compound & space group & theory & remark & energy of formation [eV/atom] \\
\hline
inverse perovskite Ti3InN & - & DFT-PBEsol & - & -1.0 \\
GeSc2Se2Te2 & #160 & PW91 & - & -0.5 \\
Hf2Zr2CN3 & #166 & PET-MAD-S 1.6 (machine-learned potential) & - & -1.8 \\
YPd2Si2 & #139 & PET-OMat-S (machine-learned potential) & - & -1.0 \\
Co3NiFe4 & #229 & PET-OMat-S (machine-learned potential) & - & 0.0 \\
GdRu6GaGe5 & #183 & PBE+U & - & -0.3 \\
Pd4GeSi & #187 & DFT-r2SCAN & - & -0.4 \\
YAuO3 & R32 & DFT-PBE & doubtful: it includes the strain energy of another functional's geometry & -1.5 \\
MgHgSeTe & #156 & DFT-PBEsol & - & -0.5 \\
W2Si3C5 & I-4m2 & DFT (LDA) & - & 0.2 \\
MgInAlO4 & R3m & DFT (LDA) & doubtful: it includes the strain energy of another functional's geometry & -2.9 \\
Mo2WN3 & Cmc21 & DFT-PBEsol & - & -0.5 \\
Ge2ZrHfO6 & #25 & SevenNet-l3i5 (machine-learned potential) & - & -2.3 \\
In2Ga2N3F3 & #146 & DFT (LDA) & - & -1.2 \\
HgCd3S2Se2 & #156 & PBE+D4 & - & -0.5 \\
Ge2ZrSiO6 & #25 & SevenNet-0 (machine-learned potential) & - & -2.1 \\
K3TaO8 & #121 & vdW-DF-cx & - & -1.7 \\
beta-Y2Si2O7 & - & DFT-PBEsol & - & -3.3 \\
InGa3O6 & #8 & SevenNet-0 (machine-learned potential) & - & -1.8 \\
La2MgO4 & I4/mmm & DFT-PBEsol & - & -3.2 \\
Ba2SnTiO6 & #99 & MACE-MPA-0 (machine-learned potential) & - & -2.8 \\
Li4MoCo3P4 & #38 & MACE-MPA-0 (machine-learned potential) & - & -0.6 \\
Pb2TlTaO6 & #225 & PW91 & - & -1.6 \\
ThCr2Si2-type BaPd2As2 & I4/mmm & PET-MAD-S 1.6 (machine-learned potential) & - & -0.8 \\